Simulation summary

We ran r2SCAN on an O atom (neighbours Ga at 1.83 Å (which has 4 O), Zn at 1.96 Å (4 O), In at 2.06 Å (5 O)) in low-density a-InGaZnO$_{4}$ model with ρ = 5.53 g·cm⁻³ (no defects, quench #4) (remark: not checked against measurements; a learned potential made the glass) and found that its initial-state contribution to the O 1s binding energy shift from the average over O atoms in the defect-free film is -0.26 eV.